{"compound": "cubic Sc2O3", "space_group": "Ia-3, No. 206", "system": "V_Sc-mediated Zn_Sc diffusion, path: the lowest for long-range travel, charge -4", "method": "r2SCAN", "remark": "the pair may not be bound; a rival form or path lies close; not checked against measurements", "ΔV_m (> 0 if the migration barrier rises under compression) [Å^3]": 1.2, "rate of change of the diffusion barrier with equibiaxial tensile strain in the (001) plane, lowest value over orientations [meV/%]": -109, "strain derivative of the migration barrier for biaxial strain in the (001) plane (tensile positive), maximum over orientations [meV/%]": 80, "min. dE_m/dε over orientations (uniaxial stress ∥ [110], tensile ε > 0) [meV/%]": -85, "(∂E_m/∂ε)_max over orientations, uniaxial stress along [110], tension positive [meV/%]": 66}